| Compound | Symmetry | Case | Method | Remark | Result |
|---|---|---|---|---|---|
| TaCo4Ag | F-43m | neutral Ag-on-Co antisite, 24-atom cell | DFT-r2SCAN | - | density of states N(E) averaged over approximately EF ± 0.4 eV 0.844 states/eV per atom; spin polarization near the Fermi level -46.11 %; maximum local spin moment 1.751 Bohr magnetons |
| LaCuIn2 | Cmcm | (110) surface, t_film = 8.3 Å | rMS-RPBEl | - | density of states N(E) averaged over approximately EF ± 0.2 eV 0.788 states/eV per atom |
| HgZn4S2Te3 | Cm | neutral v_S center (next to 4 Zn), 30-atom cell, chemical potentials of the pure elements | DFT-r2SCAN | - | defect formation enthalpy ΔHf 3.70 eV |
| SrCaInN | Cmcm | - | PET-MAD-S 1.6 (machine-learned potential) | - | K0 41 GPa |
| W5Ir4Ni | P4/mmm | (110) surface, t_film = 5.8 Å | DFT-HSE06 | - | work function φ 4.69 eV |
| LaCoGe2 | - | (001) film, about 8 Å thick, with Cu for the outermost Co | DFT-HSE06 | - | work function φ 3.92 eV |
| copper(II) tantalate (CuTa2O6) | P-1 | (001) surface, t_film = 17.8 Å | DFT-HSE06 | not the ground state | magnetic moment 0.11 μ_B/atom |
| Ca2Au3Al4Si2 | Cmmm | (110) surface, t_film = 4.1 Å | DFT-r2SCAN | - | work function φ 3.98 eV |
| CsAlTe2 | C2/c | - | DFT-HSE06 | - | calculated Eg^dir 3.103 eV; hole conductivity effective mass (directional harmonic mean) 0.963 m0 |
| In2Ga2As3Sb | Pmm2 | Hg substituting for Ga (next to 4 As), 1 in 8 | r2SCAN+SOC | - | substitution energy 1.03 eV |
| Y4Ag3Zn | P4/mmm | (110) surface, t_film = 12.6 Å | DFT-r2SCAN | - | density of states N(E) averaged over approximately EF ± 0.2 eV 0.815 states/eV per atom |
| ScZn2 | P63/mmc | neutral Sc_Zn center (12-fold site), 36-atom cell, Zn-rich growth conditions | DFT (LDA) | doubtful: it includes the strain energy of another functional's geometry | defect formation enthalpy ΔHf 1.52 eV |
| Zn3SSe2 | Cc | (010) surface, t_film = 11.8 Å | DFT-r2SCAN | - | electron affinity 3.61 eV |
| InGa7Sb8 | Pmm2 | neutral In_Ga center (site 3 of 5), 32-atom cell, chemical potentials of the pure elements | DFT-PBEsol | - | defect formation enthalpy ΔHf 0.17 eV |
| AlSbSe4 | C2/m | neutral v_Al center, 36 atoms per supercell | rVV10 | doubtful: it relaxed to a cell whose proportions differ from the given one's by over 8% | density of states N(E) averaged over approximately EF ± 0.4 eV 0.513 states/eV per atom |
| CrCo5 | Cm | (010) surface, t_film = 7.4 Å | DFT-PBEsol | doubtful: the cells may be in different spin or electronic states, so their differences needn't come from the stated change | magnetic moment 0.89 μ_B/atom |